With r²SCAN, we obtain for the (101) surface of Fe6Co2N (space group I4/mmm) (12.3 Å film) a magnetic moment of 2.3 Bohr magnetons per atom.
With GGA-PBEsol, we obtain for MnSc<sub>2</sub>FeO<sub>6</sub> (space group R-3) (remark: not the ground state) a magnetic moment of 0.7 Bohr magnetons per atom.
Calculations on a (100)-oriented film of YFe<sub>4</sub>Ge<sub>2</sub> (about 7 Å thick, with Pb for the outermost Ge) with GGA-PBEsol yield a magnetic moment of 0.7 Bohr magnetons per atom.
With GGA-PBEsol, we obtain for the (100) surface of YFeGe (space group I4/mmm) (4.0 Å film) a magnetic moment of 0.6 Bohr magnetons per atom.
Calculations on the (001) face of Cs<sub>2</sub>IrOCl<sub>5</sub> (space group Cmcm) (12.9 Å film) with LDA yield a magnetic moment of 0.2 Bohr magnetons per atom.
Calculations on the (100) surface of KFeAgF6 (space group C2) (8.8 Å film) with HSE yield a magnetic moment of 0.4 Bohr magnetons per atom.
Calculations on the (11-20) face of FeCoPt (space group P-6m2) (10.2 Å film) with GGA-PBEsol yield a magnetic moment of 1.7 Bohr magnetons per atom.
With HSE, we obtain for the (100) face of MnZrS<sub>3</sub> (space group P2<sub>1</sub>/m) (13.9 Å film) a magnetic moment of 1.0 Bohr magnetons per atom.
With GGA-PBEsol, we obtain for EuNiSi<sub>2</sub> (space group Cmcm) (remark: not the ground state) a magnetic moment of 1.7 Bohr magnetons per atom.
Calculations on the (001) face of CrCoP (space group Pnma) (6.6 Å film) with r²SCAN yield a magnetic moment of 1.3 Bohr magnetons per atom.
With TASK, we obtain for the (100) face of CeIr<sub>2</sub>Sn<sub>2</sub> (space group P4/nmm) (8.8 Å film) a magnetic moment of 0.0 Bohr magnetons per atom.
Calculations on the (100) surface of Pd2Ni (space group I4/mmm) (6.8 Å film) with GGA-PBEsol yield a magnetic moment of 0.5 Bohr magnetons per atom.
Calculations on Ti<sub>8</sub>Co<sub>7</sub>Ir (space group I4/mmm) with GGA-PBEsol yield a magnetic moment of 0.4 Bohr magnetons per atom.
Calculations on the (001) surface of SrAgVTe3 (space group P21/m) (9.4 Å film) with mBEEF yield a magnetic moment of 0.3 Bohr magnetons per atom.
Calculations on Ba2HoTaO6 (space group I4/m) with r²SCAN yield a magnetic moment of 0.4 Bohr magnetons per atom.
Calculations on a 2D sheet of MnSeTe (space group P3m1) (2 layers) with HSE yield a magnetic moment of 1.0 Bohr magnetons per atom.
Calculations on FeRh<sub>2</sub>Ge (space group I4/mmm) with r²SCAN yield a magnetic moment of 1.0 Bohr magnetons per atom. When FeRh2Ge (phase not stated) is measured, the saturation moment per atom is 0.547 μB (77 K, in 3 kOe).
With HISS, we obtain for NdTlS<sub>2</sub> (space group R-3m) a magnetic moment of 0.8 Bohr magnetons per atom.
With HSE, we obtain for the (100) surface of Ca2CuFeO3Se (space group P4/nmm) (3.8 Å film) a magnetic moment of 0.6 Bohr magnetons per atom.
Calculations on InGaCrAlO<sub>6</sub> (space group R3) with r²SCAN yield a magnetic moment of 0.3 Bohr magnetons per atom.
With GGA-PBEsol, we obtain for Re3Fe3Ga2 (space group Pmmm) a magnetic moment of 0.7 Bohr magnetons per atom.
Calculations on Co<sub>21</sub>NiPt<sub>2</sub> (space group Immm) with r²SCAN yield a magnetic moment of 1.7 Bohr magnetons per atom.
Calculations on Co<sub>2</sub>Al<sub>3</sub> (space group R-3m) with HSE12 yield a magnetic moment of 0.7 Bohr magnetons per atom.
Calculations on the (100) face of MnCu<sub>4</sub>S<sub>5</sub> (space group I-4) (8.1 Å film) with HSE yield a magnetic moment of 0.1 Bohr magnetons per atom.
Calculations on the (11-20) face of BaCo<sub>2</sub>F<sub>6</sub> (space group P-31m) (10.6 Å film) with GGA-PBEsol yield a magnetic moment of 0.7 Bohr magnetons per atom.
With r²SCAN, we obtain for the (100) face of RuRhCo (space group I4mm) (9.2 Å film) (remark: doubtful) a magnetic moment of 0.8 Bohr magnetons per atom.
With GGA-PBEsol, we obtain for IrNi<sub>5</sub> (space group Cm) a magnetic moment of 0.6 Bohr magnetons per atom.
With r2SCAN+D3(BJ), we obtain for PdV<sub>2</sub>Te<sub>6</sub> (space group C2/m) a magnetic moment of 0.4 Bohr magnetons per atom.
Calculations on the (100) face of Ni<sub>2</sub>AuCu (space group I-4m2) (5.5 Å film) with GGA-PBEsol (remark: doubtful) yield a magnetic moment of 0.2 Bohr magnetons per atom.
With r²SCAN, we obtain for the (110) surface of RuCo2GeSi2 (space group P4mm) (6.1 Å film) a magnetic moment of 0.2 Bohr magnetons per atom.
Calculations on FeCuSb<sub>2</sub>O<sub>6</sub> (space group R3) with HSE (remark: doubtful: a reported test of magnetic order or of stability may not show what is said of it) yield a magnetic moment of 0.5 Bohr magnetons per atom.
Calculations on Ca<sub>2</sub>LaFe<sub>3</sub>O<sub>9</sub> (space group P-3m1) with BEEF-vdW yield a magnetic moment of 0.7 Bohr magnetons per atom.